Crystal	Symmetry	System	Method	Result	experiment
CuAlTe2	#115	-	r²SCAN	lowest zone-centre optic mode frequency (negative when imaginary) 62.98 1/cm; average lattice thermal conductivity at room temperature 13.34 W/(m·K); in-plane (⊥ c) lattice thermal conductivity at room temperature 14.30 W/(m·K); c-axis lattice thermal conductivity at room temperature 11.40 W/(m·K); mean phonon thermal conductivity κ_ph at room temperature, excluding phonon-isotope scattering 13.79 W/(m·K)	CuAlTe2 (chalcopyrite, I-42d): thermal conductivity = 0.032 W/(cm K), or 3.2 W/(m K), thermal conductivity = 0.0325 W/(cm K)
Ca6Sn2NF	Fm-3m	-	HSE	density 3.592 g/cc; nearest-neighbor distance averaged over all atoms 2.600 Å; unit cell dimension a 9.812 Å; average nearest-neighbor distance around Sn (CN = 12) 3.470 Å	-
MnOsAl	P4/nmm	+1% uniaxial strain along [100]	PET-OMat-S (machine-learned potential)	lowest zone-centre optic mode frequency (negative when imaginary) 112.7 1/cm	-
PbPdPt2O6	#65	-	r2SCAN+rVV10	average volume per atom 12.3 Å³ per atom	-